DFT results

r²SCAN+rVV10 predicts that (0001)-oriented wurtzite GaN between short-circuited oxygen-terminated IrO₂(101) electrodes (8 cation planes thick, rutile IrO2 strained to fit the film, single domain, at the interface that the polarization points away from) (remark: not checked against measurements; the electrode is strained by up to 5.6%; an interface reacted) has an areal density of N-N bonds of 1.4 per nm², a shortest length of N-N bonds of 1.29 Å and a mean length of N-N bonds of 1.29 Å. r²SCAN+rVV10 predicts that (0001)-oriented wurtzite AlN between short-circuited oxygen-terminated IrO₂(101) electrodes (8 cation planes thick, rutile IrO2 strained to fit the film, single domain, at the interface that the polarization points away from) (remark: not checked against measurements; an electrode reconstructed; an interface reacted) has an areal density of N-N bonds of 2.0 per nm², a shortest length of N-N bonds of 1.43 Å and a mean length of N-N bonds of 1.43 Å. r²SCAN+rVV10 gives a wurtzite Al₀.₆₇Sc₀.₃₃N(0001) thin-film capacitor with its top and bottom Pt(111) electrodes shorted together (8 cation planes thick, ordered alloy with zigzag chains of the rarer cation, fcc Pt strained to fit the film, single domain, with 1 N added for each outermost cation at its top interface, polarized away from the top interface, at the interface that the polarization points away from) (remark: not checked against measurements; an interface reacted) an areal density of N-N bonds of 7.2 per nm², a shortest length of N-N bonds of 1.18 Å and a mean length of N-N bonds of 1.19 Å.